DFT results

With ωB97X-D3(BJ), we obtain for gaseous FeCpEt(CO)2 (name: dicarbonyl(cyclopentadienyl)(ethyl)iron) a shortest Fe-C distance (center to ligand) of 1.766 Å, a longest Fe-C distance (center to ligand) of 2.108 Å, a smallest C-Fe-C angle of 86 degrees, a largest C-Fe-C angle of 95 degrees, a smallest C-Fe-Cp angle of 122 degrees and a largest C-Fe-Cp angle of 128 degrees.
Calculations on gaseous Fe(CO)3(NCMe)⁻ (doublet, rearranged, anion of: (acetonitrile)tricarbonyliron) with ωB97X-D3(BJ) yield a shortest Fe-C distance of 1.788 Å and a Fe-N distance of 2.035 Å.